At the HSE06 level, ordered PuSe0.25S0.75 [Pm-3m, No. 221] ((001)-plane biaxial strain: +0.8%) shows a density of states within about 0.2 eV of the Fermi energy of 0.347 states/eV per atom, a spin polarization near the Fermi level of 40.33 % and a largest single-site spin moment (m_max) of 5.125 μB.
According to AM05, SrSn3Ti4O12 [Amm2, No. 38] (-1.5% uniaxial deformation along [010]) has a computed minimum direct band gap of 1.278 eV.
At the sX-LDA level, C7H6N2 [P21, No. 4] (at 2 gigapascals) shows a computed minimum direct band gap of 3.980 eV.
At the r²SCAN+rVV10 level, Fe2Ga2O5 [P-3m1] (spins alternating (11-20) planes) shows a ρ_calc of 5.608 g/cc and an average nearest-neighbor distance of 1.927 Å.
At the r2SCAN level, Ag2HgSiS3Te [Cm, No. 8] ((010)-plane biaxial strain: -2%) shows a volume of 24 Å^3/atom.
At the LDA level, ordered LiBr0.5I0.5 [P4/mmm, No. 123] shows a frequency of the lowest Γ-point optical mode (negative values denote imaginary frequencies) of -32.91 cm-1, a direction-averaged optical dielectric constant of 4.079, a static refractive index n(0) averaged over directions of 2.020 and a linear birefringence (e-ray index minus o-ray index) of -0.017.
At the PBEsol level, CoNi5Al [I4mm, No. 107] shows a density of states within about 0.2 eV of the Fermi energy of 1.247 states/eV per atom, a spin polarization near the Fermi level of -66.27 % and a largest single-site spin moment (m_max) of 1.682 μB.
At the r2SCAN level, Cd3Mg2Cu2As4 [P-3m1] shows an enthalpy of formation of -0.2 eV per atom.
According to revTPSS, BaTiP2 [Cmcm] (remark: doubtful: it includes the strain energy of another functional's geometry) has an enthalpy of formation of -1.1 eV per atom.
According to PBEsol, Co2CrGaO6 [R3, No. 146] ((0001)-plane biaxial strain: -1.6%) has a largest single-site spin moment (m_max) of 2.502 μB, a median energy of optical transitions of 1.281 eV, a strain energy per atom of 5.848 meV/atom and a mean in-plane normal stress in the tension-positive convention of -6.329 GPa.
At the RPA@PBEsol level, WTiCrC3 [P-6m2] (P-6m2 order with 0% unlike pairs) (remark: doubtful: it includes the strain energy of another functional's geometry) shows an enthalpy of formation of -0.1 eV per atom.
According to PBEsol, Zr4VC3N2 [R-3m, No. 166] has an enthalpy of formation of -1.3 eV per atom.
At the PET-OMat-S (machine-learned potential) level, Mo3Cr2 [P4/mmm, No. 123] (+1.2% uniaxial deformation along [001]) shows a volume of 14 Å^3/atom.
At the r2SCAN level, La4GeZrO10 [Amm2] shows a median energy of optical transitions of 8.891 eV.
At the r2SCAN level, Cu2GaAlS4 [I-4, No. 82] shows an electron effective mass of 0.22 m_e.
According to LDA+U, CuAg2Se [C2/m, No. 12] has a density of states within about 0.2 eV of the Fermi energy of 0.249 states/eV per atom.